First-principles data

Compound  Space group  System  Method  Lowest q = 0 optical phonon frequency ν_opt (minus sign if imaginary) [cm-1]
Cd3ZnS2Te2  P3m1  at 6 GPa  PET-MAD-S 1.6 (machine-learned potential)  18.86